Within ωB97X-D3(BJ), the reactant complex of the gas-phase ligand exchange Pt(acac)2 + AlI3 → Pt(acac)I + Al(acac)I2 (singlet; acac: acetylacetonate) is found to have a r_Pt–O (bond cleaved in the reaction) of 2.02 Å, a Mayer bond index of the Pt-O bond that the reaction cleaves of 0.92, a r_Al–I (bond cleaved in the reaction) of 2.48 Å, a Mayer bond index of the Al-I bond that the reaction cleaves of 1.10, a distance between the Pt and I atoms that become bonded in the reaction of 3.48 Å and a Pt-I MBO (bond formed on reaction) of 0.08.